{"compound": "trigonal CsO8P3", "space_group": "P-3, no. 147", "method": "r2SCAN meta-GGA", "density [g/cm³]": 3.53, "energy above competing phases [meV/atom]": 10, "cohesive energy [eV/atom]": 5.05}
{"compound": "orthorhombic B6CaW2", "space_group": "Immm, no. 71", "method": "r2SCAN meta-GGA", "density [g/cm³]": 8.39, "energy above competing phases [meV/atom]": 42, "cohesive energy [eV/atom]": 6.51, "states at Fermi level [per eV per atom]": 0.29}